DFT results

Task: estimate the PBEsol result for KYCuO3 (Imm2) (on the lattice of KScCuO3).
Answer: density of states within about 0.2 eV of the Fermi energy 0.138 states/eV per atom

Q: What does PBEsol give for hexagonal TaMoCo6 (P-6m2, no. 187) (at 2.5 GPa)?
A: The density of states within about 0.2 eV of the Fermi energy is 0.966 states/eV per atom.

Task: estimate the r2SCAN result for trigonal NbSiC2 (P3m1, no. 156).
Answer: density of states within about 0.2 eV of the Fermi energy 0.574 states/eV per atom and Fermi-surface average of vF 2.994 10⁵ m/s

Q: What does LDA give for hexagonal VS2 (P6_3/mmc, no. 194)?
A: The density of states within about 0.2 eV of the Fermi energy is 0.966 states/eV per atom and the largest single-site spin moment (m_max) is 0.004 μ_B.

Q: What does PBEsol give for orthorhombic IrNiSi (Amm2, no. 38)?
A: The density of states within about 0.2 eV of the Fermi energy is 0.718 states/eV per atom.

Task: estimate the LDA (VWN) result for ReMoS2Te2 (P3m1).
Answer: density of states within about 0.2 eV of the Fermi energy 0.472 states/eV per atom

Q: What does PBEsol give for Ni3Te2 (P21/m) (+0.5% biaxial strain in the (001) plane)?
A: The density of states within about 0.2 eV of the Fermi energy is 0.820 states/eV per atom, the strain energy is 0.360 meV per atom and the average in-plane stress (tensile positive) is 0.819 GPa.

Q: What does LDA give for cubic Mg4VN4 (P-43m, no. 215)?
A: The density of states within about 0.2 eV of the Fermi energy is 0.358 states/eV per atom, the spin polarization near EF is 92.01 % and the largest single-site spin moment (m_max) is 0.842 μ_B.

Task: estimate the PBE result for NbNiCuAl (P4mm).
Answer: density of states within about 0.2 eV of the Fermi energy 0.784 states/eV per atom, Fermi-surface average of vF 4.357 10⁵ m/s, Drude ħω_p (rms average over x, y and z) 6.171 eV, free-carrier plasma energy in the ab plane 6.707 eV, Drude plasma energy ħω_p along the c axis 4.928 eV and ⟨ρλ⟩ (orientational average) 6.884 10⁻¹⁶ Ω m²

Task: estimate the PBEsol result for orthorhombic TiW4 (Fmmm, no. 69).
Answer: density of states within about 0.2 eV of the Fermi energy 0.681 states/eV per atom, Drude ħω_p (rms average over x, y and z) 6.514 eV and ⟨ρλ⟩ (orientational average) 8.156 10⁻¹⁶ Ω m²

Q: What does r2SCAN give for L10 PtNi?
A: The density of states within about 0.2 eV of the Fermi energy is 1.775 states/eV per atom.

Q: What does LDA give for monoclinic ZrWSi4 (C2/m, no. 12)?
A: The density of states within about 0.2 eV of the Fermi energy is 0.300 states/eV per atom.

Q: What does LDA give for alpha-Sn (Fd-3m, no. 227) (-1% biaxial strain in the (111) plane)?
A: The density of states within about 0.2 eV of the Fermi energy is 0.062 states/eV per atom, the strain energy is 1.827 meV per atom and the average in-plane stress (tensile positive) is -0.905 GPa.

Task: estimate the WC result for hexagonal Pd2Si.
Answer: density of states within about 0.2 eV of the Fermi energy 0.207 states/eV per atom

Q: What does PBE give for cubic Ni2ZnCu (Fm-3m, no. 225) (remark: doubtful)?
A: The density of states within about 0.2 eV of the Fermi energy is 0.279 states/eV per atom.

Task: estimate the r2SCAN result for CoFeC4 (R-3m).
Answer: density of states within about 0.2 eV of the Fermi energy 0.598 states/eV per atom